Simulation summary

According to r2SCAN+rVV10 with HSE06 band edges, the hexagonal WSe₂ (0001)/cubic PbSe (111) interface has a valence band offset ΔEv (positive if lower in the substrate) of -0.98 eV.
According to r2SCAN+rVV10, Cc Cu2SiS3(010) on Fd-3m Si(100) has an interfacial work of separation of 1.22 J/m2, a minimum atom–atom distance between film and substrate of 2.17 angstrom and an interface dipole potential of 0.44 eV.
At the r2SCAN+rVV10 level, W(110) on Ta-ended Ta2AlC(0001) (211 MAX structure) shows an interfacial work of separation of 6.06 J/m2, an adhesion work (no more than twice the surface energy of the metal) of 6.06 J/m2, a wetting angle θ of 57 degrees and an interfacial separation of 2.42 angstrom.
At the HSE06 + spin-orbit coupling level, Zn₀.₆₂₅Mg₀.₃₇₅S₀.₆₂₅Se₀.₃₇₅/Hg₀.₃₇₅Zn₀.₆₂₅S₀.₇₅Se₀.₁₈₇₅Te₀.₀₆₂₅ on GaAs(001) shows a conduction band offset ΔEc (positive if lower in the first layer) of -1.056 eV, a valence band offset ΔEv (positive if lower in the second layer) of -0.571 eV, a calculated band gap Eg of the first layer of 3.113 eV and a calculated band gap Eg of the second layer of 1.487 eV.